Formula, Space group, Theory, Film k at 193 nm, 193 nm refractive index (RI) of the film, Thickness needed to block 193 nm light to OD 3 [nm]
YCo2In, Pmma, "r²SCAN, with independent particles", 1.84, 1.24, 60